According to r2SCAN meta-GGA, rhombohedral Y$_2$P (space group R-3m) has a ρ$_{ph}$(300 K) along the best-conducting direction (r2SCAN) of 28.44 μΩ cm, a resistivity ratio of the least conductive to the most conductive direction at the r2SCAN level of 3.96, a phonon-limited resistivity at 77 K from the Ziman formula (r2SCAN) of 6.37 μΩ cm, a temperature coefficient of the phonon-limited resistivity at 300 K in r2SCAN of 0.36 % per K, a Drude relaxation time at 300 K (r2SCAN) of 13.1 fs and an unscreened plasma frequency ω$_p$ from the r²SCAN functional of 3.14 eV.

At the r2SCAN meta-GGA level, cubic Li$_2$PtAl (space group F-43m) shows a ρ$_{ph}$(300 K) along the best-conducting direction (r2SCAN) of 7.23 μΩ cm.

At the r2SCAN meta-GGA level, ZrRuSb (space group F-43m) shows a ρ$_{ph}$(300 K) along the best-conducting direction (r2SCAN) of 62.79 μΩ cm, a resistivity ratio of the least conductive to the most conductive direction at the r2SCAN level of 1, a phonon-limited resistivity at 77 K from the Ziman formula (r2SCAN) of 10.63 μΩ cm, a temperature coefficient of the phonon-limited resistivity at 300 K in r2SCAN of 0.36 % per K, a Drude relaxation time at 300 K (r2SCAN) of 4.6 fs and an unscreened plasma frequency ω$_p$ from the r²SCAN functional of 4.10 eV.

According to r2SCAN meta-GGA, Zr2SiTe2 (space group R-3m) has a ρ$_{ph}$(300 K) along the best-conducting direction (r2SCAN) of 20.13 μΩ cm, a resistivity ratio of the least conductive to the most conductive direction at the r2SCAN level of 3.41, a phonon-limited resistivity at 77 K from the Ziman formula (r2SCAN) of 3.98 μΩ cm, a temperature coefficient of the phonon-limited resistivity at 300 K in r2SCAN of 0.37 % per K, a Drude relaxation time at 300 K (r2SCAN) of 14.6 fs and an unscreened plasma frequency ω$_p$ from the r²SCAN functional of 3.57 eV.

According to r2SCAN meta-GGA, cubic Li$_2$PdAl (space group F-43m) has a ρ$_{ph}$(300 K) along the best-conducting direction (r2SCAN) of 7.62 μΩ cm, a resistivity ratio of the least conductive to the most conductive direction at the r2SCAN level of 1, a phonon-limited resistivity at 77 K from the Ziman formula (r2SCAN) of 1.05 μΩ cm, a temperature coefficient of the phonon-limited resistivity at 300 K in r2SCAN of 0.39 % per K, a Drude relaxation time at 300 K (r2SCAN) of 11.0 fs and an unscreened plasma frequency ω$_p$ from the r²SCAN functional of 7.62 eV.

According to r2SCAN meta-GGA, Pd3InSnS2 (space group R-3m) has a ρ$_{ph}$(300 K) along the best-conducting direction (r2SCAN) of 44.40 μΩ cm, a resistivity ratio of the least conductive to the most conductive direction at the r2SCAN level of 1.68, a phonon-limited resistivity at 77 K from the Ziman formula (r2SCAN) of 10.07 μΩ cm, a temperature coefficient of the phonon-limited resistivity at 300 K in r2SCAN of 0.35 % per K, a Drude relaxation time at 300 K (r2SCAN) of 6.8 fs and an unscreened plasma frequency ω$_p$ from the r²SCAN functional of 3.74 eV.

According to r2SCAN meta-GGA, tetragonal Mg$_2$HgIn (space group P4/mmm) has a ρ$_{ph}$(300 K) along the best-conducting direction (r2SCAN) of 5.97 μΩ cm, a resistivity ratio of the least conductive to the most conductive direction at the r2SCAN level of 1.03, a phonon-limited resistivity at 77 K from the Ziman formula (r2SCAN) of 1.29 μΩ cm, a temperature coefficient of the phonon-limited resistivity at 300 K in r2SCAN of 0.345 % per K, a Drude relaxation time at 300 K (r2SCAN) of 8.9 fs and an unscreened plasma frequency ω$_p$ from the r²SCAN functional of 9.52 eV.

According to r2SCAN meta-GGA, CsCl-type LaTl (space group Pm-3m) has a ρ$_{ph}$(300 K) along the best-conducting direction (r2SCAN) of 55.54 μΩ cm.

At the r2SCAN meta-GGA level, Heusler LuNi$_2$Sn shows a ρ$_{ph}$(300 K) along the best-conducting direction (r2SCAN) of 46.18 μΩ cm, a resistivity ratio of the least conductive to the most conductive direction at the r2SCAN level of 1, a phonon-limited resistivity at 77 K from the Ziman formula (r2SCAN) of 9.63 μΩ cm, a temperature coefficient of the phonon-limited resistivity at 300 K in r2SCAN of 0.344 % per K, a Drude relaxation time at 300 K (r2SCAN) of 6.6 fs and an unscreened plasma frequency ω$_p$ from the r²SCAN functional of 4.00 eV.

According to r2SCAN meta-GGA, C15 LaPt$_2$ (space group Fd-3m) has a ρ$_{ph}$(300 K) along the best-conducting direction (r2SCAN) of 27.93 μΩ cm, a resistivity ratio of the least conductive to the most conductive direction at the r2SCAN level of 1, a phonon-limited resistivity at 77 K from the Ziman formula (r2SCAN) of 5.96 μΩ cm, a temperature coefficient of the phonon-limited resistivity at 300 K in r2SCAN of 0.34 % per K, a Drude relaxation time at 300 K (r2SCAN) of 18.1 fs and an unscreened plasma frequency ω$_p$ from the r²SCAN functional of 3.11 eV.

At the r2SCAN meta-GGA level, Pd5InP (space group P4/mmm) shows a ρ$_{ph}$(300 K) along the best-conducting direction (r2SCAN) of 9.47 μΩ cm, a resistivity ratio of the least conductive to the most conductive direction at the r2SCAN level of 1.59, a phonon-limited resistivity at 77 K from the Ziman formula (r2SCAN) of 2.14 μΩ cm, a temperature coefficient of the phonon-limited resistivity at 300 K in r2SCAN of 0.36 % per K, a Drude relaxation time at 300 K of 33.2 fs and an unscreened plasma frequency ω$_p$ from the r²SCAN functional of 3.42 eV.

According to r2SCAN meta-GGA, L10 PtZn has a ρ$_{ph}$(300 K) along the best-conducting direction (r2SCAN) of 2.46 μΩ cm, a resistivity ratio of the least conductive to the most conductive direction at the r2SCAN level of 1.49, a phonon-limited resistivity at 77 K from the Ziman formula (r2SCAN) of 0.60 μΩ cm, a temperature coefficient of the phonon-limited resistivity at 300 K in r2SCAN of 0.35 % per K, a Drude relaxation time at 300 K (r2SCAN) of 26.8 fs and an unscreened plasma frequency ω$_p$ from the r²SCAN functional of 7.61 eV.